Computed values

| formula | system | functional | remark | Gibbs energy barrier at 25 °C (largest rise from the reactants or any minimum reached first) [kJ/mol] | log10 of the Eyring rate per bond in s⁻¹ (25 °C, in pure water) |
|---|---|---|---|---|---|
| aqueous-phase Si–C bond cleavage by H2O in Si(OH)3-C(SiH3)3 (SiC or SiCO cluster model) | 3 further explicit waters, in pure water, direct path with no adduct | ωB97M-V/C-PCM//B3LYP-D4 | this method missed its lab check | 134.5 | -10.8 |